1. bare TiN(100), H2 adsorbed on a full inhibitor layer of butanoic acid (bound by nPrCOOH → C4H7O2* + ½ H2; 5.6 per nm²), 1.78 nm² cell: transition-state theory on r²SCAN+rVV10 (remark: this method missed its lab check on layers' densities and losses) log10 A (s⁻¹), molecular desorption, 250 °C 11.9, log10 of the molecular desorption rate constant in s⁻¹ at 150 °C 12.5, log10 of the molecular desorption rate constant in s⁻¹ at 250 °C 12.4, log10 of the molecular desorption rate constant in s⁻¹ at 350 °C 12.3, log10 of the molecular desorption rate constant in s⁻¹ at 450 °C 12.2